Simulation summary

beta-gallium sesquioxide, vanadium substitutional on Ga, defect with net charge +2 on a six-coordinate (octahedral) Ga site by r2SCAN → on-site IFC of V (softest axis) 24.4 eV/Å², V self-force constant in the principal direction of intermediate stiffness 26.4 eV/Å², largest eigenvalue of the on-site force-constant matrix of V 33.9 eV/Å²